{"compound": "NiAl", "space_group": "Pm-3m", "system": "added Al atom, having taken the site of one Ni, which it pushed off", "method": "PBEsol + dilute-defect thermodynamics", "remark": "not checked against measurements; a host atom left its site as it relaxed; may not be converged with the cell's size; may depend on the cell's size", "effective defect formation energy in the stoichiometric compound at low temperature [eV]": 5.67}